Computed values

Calculations on LiBaP (P63/mmc) with r2SCAN+rVV10 and r2SCAN yield a frequency of the strongest IR mode of 357 cm-1, an intensity of the strongest IR band of 545 km/mol, a total infrared intensity of 1661 km/mol and a highest longitudinal-optic (LO) polar mode frequency of 398 cm-1.

With r2SCAN+rVV10 and r2SCAN, we obtain for orthorhombic Cs₂Pt₃S₄ (Fmmm, #69) a frequency of the strongest IR mode of 283 cm-1, an intensity of the strongest IR band of 157 km/mol, a total infrared intensity of 521 km/mol and a highest longitudinal-optic (LO) polar mode frequency of 316 cm-1.

Calculations on Tm5Re2O12 (C2/m) with PBEsol+U yield a frequency of the strongest IR mode of 334 cm-1, an intensity of the strongest IR band of 2558 km/mol, a total infrared intensity of 15668 km/mol and a highest longitudinal-optic (LO) polar mode frequency of 849 cm-1.

With r2SCAN and HSE06, we obtain for orthorhombic Sr₃O₂(AsO₄) (Cmc2₁, #36) a frequency of the strongest IR mode of 786 cm-1, an intensity of the strongest IR band of 502 km/mol, a total infrared intensity of 4406 km/mol and a highest longitudinal-optic (LO) polar mode frequency of 827 cm-1.

Calculations on cubic YInF₆ (Fm3̄m, #225) with r2SCAN yield a frequency of the strongest IR mode of 495 cm-1, an intensity of the strongest IR band of 1777 km/mol, a total infrared intensity of 2429 km/mol and a highest longitudinal-optic (LO) polar mode frequency of 599 cm-1.

With r2SCAN+rVV10 and r2SCAN, we obtain for tetragonal BaCaTe₄ (P4/nbm, #125) a frequency of the strongest IR mode of 145 cm-1, an intensity of the strongest IR band of 534 km/mol, a total infrared intensity of 868 km/mol and a highest longitudinal-optic (LO) polar mode frequency of 205 cm-1.

With r2SCAN+U and HSE06, we obtain for KMnGa2(PO4)3·2H2O (C2/c) a frequency of the strongest IR mode of 3523 cm-1, an intensity of the strongest IR band of 2138 km/mol, a total infrared intensity of 18025 km/mol and a highest longitudinal-optic (LO) polar mode frequency of 3546 cm-1.

Calculations on LiInSi₂O₆ clinopyroxene with r2SCAN yield a frequency of the strongest IR mode of 858 cm-1, an intensity of the strongest IR band of 1301 km/mol, a total infrared intensity of 7298 km/mol and a highest longitudinal-optic (LO) polar mode frequency of 1155 cm-1.

Calculations on tetragonal Pr₂O₂Te (I4/mmm, #139) with r2SCAN yield a frequency of the strongest IR mode of 344 cm-1, an intensity of the strongest IR band of 2749 km/mol, a total infrared intensity of 4249 km/mol and a highest longitudinal-optic (LO) polar mode frequency of 532 cm-1.

Calculations on rhombohedral Ba₂CuO₂Cl (R3̄m, #166) with r2SCAN yield a frequency of the strongest IR mode of 299 cm-1, an intensity of the strongest IR band of 908 km/mol, a total infrared intensity of 1875 km/mol and a highest longitudinal-optic (LO) polar mode frequency of 683 cm-1.

With r2SCAN, we obtain for triclinic TmWO₄Br (P1̄, #2) a frequency of the strongest IR mode of 736 cm-1, an intensity of the strongest IR band of 1249 km/mol, a total infrared intensity of 5075 km/mol and a highest longitudinal-optic (LO) polar mode frequency of 1005 cm-1.

With r2SCAN+rVV10 and r2SCAN, we obtain for tetragonal Cu₂WTe₄ (P4̄2m, #111) a frequency of the strongest IR mode of 241 cm-1, an intensity of the strongest IR band of 99.6 km/mol, a total infrared intensity of 157 km/mol and a highest longitudinal-optic (LO) polar mode frequency of 249 cm-1.

Calculations on ZnFeTi(PO4)3 (R3c) with r2SCAN+U and HSE06 yield a frequency of the strongest IR mode of 915 cm-1, an intensity of the strongest IR band of 4109 km/mol, a total infrared intensity of 21577 km/mol and a highest longitudinal-optic (LO) polar mode frequency of 1273 cm-1.

With r2SCAN+U and HSE06, we obtain for orthorhombic Mn₃V₂O₈ a frequency of the strongest IR mode of 783 cm-1, an intensity of the strongest IR band of 2390 km/mol, a total infrared intensity of 11118 km/mol and a highest longitudinal-optic (LO) polar mode frequency of 902 cm-1.

With r2SCAN, we obtain for monoclinic Mg₆SeS₅ (C2/m, #12) a frequency of the strongest IR mode of 228 cm-1, an intensity of the strongest IR band of 1940 km/mol, a total infrared intensity of 6598 km/mol and a highest longitudinal-optic (LO) polar mode frequency of 393 cm-1.

With r2SCAN, we obtain for monoclinic AgAsO₂ (C2, #5) a frequency of the strongest IR mode of 678 cm-1, an intensity of the strongest IR band of 565 km/mol, a total infrared intensity of 2230 km/mol and a highest longitudinal-optic (LO) polar mode frequency of 810 cm-1.

With r2SCAN+U and HSE06, we obtain for triclinic Zr₁₁VO₂₄ (P1, #1) a frequency of the strongest IR mode of 328 cm-1, an intensity of the strongest IR band of 3925 km/mol, a total infrared intensity of 45670 km/mol and a highest longitudinal-optic (LO) polar mode frequency of 825 cm-1.

With r2SCAN, we obtain for Bi(SO3)F (P21/m) a frequency of the strongest IR mode of 771 cm-1, an intensity of the strongest IR band of 1650 km/mol, a total infrared intensity of 5614 km/mol and a highest longitudinal-optic (LO) polar mode frequency of 1040 cm-1.

With r2SCAN, we obtain for monoclinic K₂ZnP₄O₁₂ (Cc, #9) a frequency of the strongest IR mode of 994 cm-1, an intensity of the strongest IR band of 1603 km/mol, a total infrared intensity of 11806 km/mol and a highest longitudinal-optic (LO) polar mode frequency of 1324 cm-1.

With r2SCAN+rVV10 and r2SCAN, we obtain for Ba2MgAsP (Cmc21) a frequency of the strongest IR mode of 197 cm-1, an intensity of the strongest IR band of 447 km/mol, a total infrared intensity of 2094 km/mol and a highest longitudinal-optic (LO) polar mode frequency of 297 cm-1.

With r2SCAN+rVV10 and r2SCAN, we obtain for orthorhombic Ba₂ZnS₃ (Pnma, #62) a frequency of the strongest IR mode of 177 cm-1, an intensity of the strongest IR band of 723 km/mol, a total infrared intensity of 2067 km/mol and a highest longitudinal-optic (LO) polar mode frequency of 320 cm-1.

With r2SCAN, we obtain for rhombohedral Ag₃PO₄ (R3c, #161) a frequency of the strongest IR mode of 975 cm-1, an intensity of the strongest IR band of 1857 km/mol, a total infrared intensity of 4051 km/mol and a highest longitudinal-optic (LO) polar mode frequency of 1030 cm-1.

Calculations on monoclinic ZnH₄C₄O₄ (C2/c, #15) with r2SCAN yield a frequency of the strongest IR mode of 1540 cm-1, an intensity of the strongest IR band of 1670 km/mol, a total infrared intensity of 4222 km/mol and a highest longitudinal-optic (LO) polar mode frequency of 3096 cm-1.

Calculations on monoclinic CuZnP₄O₁₂ (C2/c, #15) with r2SCAN and HSE06 yield a frequency of the strongest IR mode of 1021 cm-1, an intensity of the strongest IR band of 2314 km/mol, a total infrared intensity of 13100 km/mol and a highest longitudinal-optic (LO) polar mode frequency of 1369 cm-1.

With r2SCAN, we obtain for cotunnite-type BaH₂ a frequency of the strongest IR mode of 526 cm-1, an intensity of the strongest IR band of 1700 km/mol, a total infrared intensity of 6760 km/mol and a highest longitudinal-optic (LO) polar mode frequency of 1027 cm-1.

With r2SCAN+U+rVV10 and HSE06, we obtain for Fe(NH3)2C2O4 (C2/c) a frequency of the strongest IR mode of 1599 cm-1, an intensity of the strongest IR band of 1310 km/mol, a total infrared intensity of 6556 km/mol and a highest longitudinal-optic (LO) polar mode frequency of 3493 cm-1.

With r2SCAN and HSE06, we obtain for monoclinic CoSF (P2/m, #10) a frequency of the strongest IR mode of 306 cm-1, an intensity of the strongest IR band of 156 km/mol, a total infrared intensity of 402 km/mol and a highest longitudinal-optic (LO) polar mode frequency of 388 cm-1.

With r2SCAN, we obtain for NaSrP3O9 (P-1) a frequency of the strongest IR mode of 877 cm-1, an intensity of the strongest IR band of 1548 km/mol, a total infrared intensity of 8780 km/mol and a highest longitudinal-optic (LO) polar mode frequency of 1334 cm-1.

Calculations on monoclinic Ba₃B₆O₁₁F₂ (P2₁, #4) with r2SCAN yield a frequency of the strongest IR mode of 934 cm-1, an intensity of the strongest IR band of 1437 km/mol, a total infrared intensity of 17935 km/mol and a highest longitudinal-optic (LO) polar mode frequency of 1411 cm-1.

Calculations on Sr2CrTaO6 (I4/m) with r2SCAN+U and HSE06 yield a frequency of the strongest IR mode of 584 cm-1, an intensity of the strongest IR band of 3357 km/mol, a total infrared intensity of 12033 km/mol and a highest longitudinal-optic (LO) polar mode frequency of 781 cm-1.

Calculations on cubic ZrFeIrAl (F4̄3m, #216) with r2SCAN yield a frequency of the strongest IR mode of 244 cm-1, an intensity of the strongest IR band of 1913 km/mol, a total infrared intensity of 2771 km/mol and a highest longitudinal-optic (LO) polar mode frequency of 311 cm-1.

Calculations on monoclinic Fe₂PdO₅ (C2/c, #15) with r2SCAN+U and HSE06 yield a frequency of the strongest IR mode of 535 cm-1, an intensity of the strongest IR band of 1015 km/mol, a total infrared intensity of 7536 km/mol and a highest longitudinal-optic (LO) polar mode frequency of 750 cm-1.